* CHCHCH* → C₂H₂* + CH* on Cu(111): RPBE//rev-vdW-DF2 (remark: not checked against measurements) Δ_rE for separately adsorbed species 0.99 eV
* reaction Co(tmeda)* → Co* + tmeda* on Si-terminated CoSi2(111), tmeda: tetramethylethylenediamine: optB88-vdW//rev-vdW-DF2 (remark: this method puts whole depositions too far uphill) Δ_rE for separately adsorbed species 0.16 eV
* the reaction WOCl4* + Zn* → WOCl3* + ZnCl* on W(110): rev-vdW-DF2 (remark: this method puts whole depositions too far uphill) Δ_rE for separately adsorbed species -0.69 eV
* Mo(110) with 8.0 F per nm² on its terrace, etch step *MoOF + *F → MoOF2(g) (the Mo is an adatom, and takes F from the terrace), 1.12 nm² cell: r2SCAN+rVV10 (remark: not checked against measurements; other bonds change too) surface reaction energy before product desorption 0.62 eV
* the reaction OH* → H* + O* on Si-terminated Mo3Si(110): optB88-vdW//rev-vdW-DF2 (remark: not checked against measurements) Δ_rE for separately adsorbed species 0.07 eV
* dissociation of adsorbed SiH₂Cl₂ into adsorbed SiH₂Cl and Cl on Si/Ti-terminated C54 TiSi₂(131) (a < b < c setting): optB88-vdW//rev-vdW-DF2 (remark: not checked against measurements) Δ_rE for separately adsorbed species -1.16 eV
* reaction AlH(Me-amd)* → Al(Me-amd)* + H* on Ru(0001), Me-amd: N,N'-dimethylacetamidinate: r2SCAN+rVV10//rev-vdW-DF2 (remark: this method puts whole depositions too far uphill) Δ_rE for separately adsorbed species -0.18 eV
* the reaction CO2* → CO* + O* on Ir(111) precovered with 5.8 O per nm², 1.03 nm² cell: rev-vdW-DF2 (remark: not checked against measurements) Δ_rE for separately adsorbed species -0.25 eV
* Al(N(CH₃)₂)3 + TiBr₄ → Al(N(CH₃)₂)3Br + TiBr₃ (all species adsorbed, γ-TiAl(110), Al termination): rev-vdW-DF2 (remark: this method puts whole depositions too far uphill) Δ_rE for separately adsorbed species 0.27 eV
* fluorine-terminated silicon (111) with one Si-F bond per top-layer atom, etch step (*Si)2SiF2 + H2O(g) → (*Si)SiF2(OH) + *SiH (H2O breaking the Si-Si back bond; once the site has reacted with 1 F2), 1.15 nm² surface cell: r2SCAN+rVV10 (remark: not checked against measurements; an adsorbed atom starts beneath the surface; other bonds change too) energy of reaction (infinitely separated reactants to product) -0.95 eV
* dissociation of adsorbed SiFI₂ into SiFI* and I* on Si-terminated t-MoSi₂(112) (tetragonal): rev-vdW-DF2 (remark: not checked against measurements) Δ_rE for separately adsorbed species -0.30 eV
* reaction Sc(acac)3* → Sc(acac)2* + acac* on Sc/Si-terminated ScSi(010) (axes c < a < b), acac: acetylacetonate: r2SCAN+rVV10//rev-vdW-DF2 (remark: this method puts whole depositions too far uphill; the program warned about an electronic state) Δ_rE for separately adsorbed species -0.88 eV
* α-cristobalite SiO₂(101) terminated by 4.9 non-geminal single silanol groups per nm², reaction O-SiMe2(NMe2)* + O → O-SiMe2(NMeCH2)* + OH (hydrogen abstraction by a radical; following O-H* + SiMe2(NMe2)2 → O-SiMe2(NMe2)* + HNMe2; the grafted Si is bonded to one O of the surface), 1.63 nm² surface cell: ωB97M-V//r2SCAN+rVV10 (remark: not checked against measurements) overall reaction energy, from separated reactants to separated products -0.36 eV
* the reaction Ti(CH3CH(CH3)O)4(NH2)* → Ti(CH3CH(CH3)O)4(NH)* + H* on N/Ti-terminated TiN(100): rev-vdW-DF2 (remark: this method puts whole depositions too far uphill) Δ_rE for separately adsorbed species 0.99 eV
* reaction Al(EtCp)* → Al* + (EtCp)* on Al/Co-terminated CoAl(110): optB88-vdW//rev-vdW-DF2 (remark: this method puts whole depositions too far uphill) Δ_rE for separately adsorbed species 0.52 eV
* Hf(HN(CH₃)₂)(NH)* → Hf(NH)* + HN(CH₃)₂* on HfN(100) (mixed Hf/N termination): rev-vdW-DF2 (remark: this method puts whole depositions too far uphill; the program warned about an electronic state) Δ_rE for separately adsorbed species 0.08 eV
* otherwise H-terminated Si(001)-(2×1) with a top layer of Ge, reaction Cl* + H* → HCl(g) (recombinative desorption) at the two atoms of one dimer (Ge-Cl and Ge-H), 2.36 nm² surface cell: RPBE//r2SCAN+rVV10 (remark: not checked against measurements) reaction energy including product desorption 1.54 eV, ΔE_rxn (adsorbed products, before desorption) 1.55 eV, desorption energy of the gas-phase product -0.01 eV
* reaction Al(acac)(CH3)2* → Al(acac)(CH3)* + CH3* on Rh(211), acac: acetylacetonate: RPBE//rev-vdW-DF2 (remark: this method puts whole depositions too far uphill) Δ_rE for separately adsorbed species -1.23 eV
* *CH₃CH(CH₃)NHCCH → *CH₃CH(CH₃)NCCH + *H on the Co/Si-terminated CoSi(100) facet: rev-vdW-DF2 (remark: not checked against measurements) Δ_rE for separately adsorbed species 0.03 eV
* bare amorphous HfO₂ surface, reaction [C4H9S]* + MoO2Cl2 → Cl* + [C4H9S]MoO2Cl at a full inhibitor layer of butanethiol (bound by BuSH → C4H9S* + H*; 0.8 per nm²), 1.19 nm² supercell: rev-vdW-DF2//r2SCAN+rVV10 (remark: not checked against measurements; in the adsorbed product the ligand only bridges to the surface; one patch of a glass that a learned potential made) reaction energy with the products still adsorbed, referenced to the separated reactants -1.55 eV
* the reaction SiICH2CHCH2* → CH2CHCH2* + SiI* on Si-terminated PtSi(011) (axes b < a < c): optB88-vdW//rev-vdW-DF2 (remark: not checked against measurements) Δ_rE for separately adsorbed species 0.29 eV
* reaction TaH* → Ta* + H* on N-terminated ε-TaN(10-11): RPBE//rev-vdW-DF2 (remark: this method puts whole depositions too far uphill) Δ_rE for separately adsorbed species 0.20 eV
* NH₂/NH-terminated amorphous Si₃N₄ (4.3 NH₂/nm², 4.3 NH/nm²), reaction [C5H9O2]* + MoO2Cl2 → Cl* + [C5H9O2]MoO2Cl at a full inhibitor layer of pivalic acid (bound by tBuCOOH + NH2* → C5H9O2* + NH3; 3.4 per nm²), 1.16 nm² supercell: rev-vdW-DF2//r2SCAN+rVV10 (remark: not checked against measurements; its edge-sharing tetrahedra may be unusually reactive; one patch of a glass that a learned potential made; the by-product is still bonded; the slab has a lower form) reaction energy to the intermediate prior to byproduct loss, referenced to infinitely separated reactants 1.17 eV
* dissociation of adsorbed W(CH₃)₆ into W(CH₂)(CH₃)₅* and H* on Si-terminated t-WSi₂(112) (tetragonal): optB88-vdW//rev-vdW-DF2 (remark: this method puts whole depositions too far uphill) Δ_rE for separately adsorbed species -1.08 eV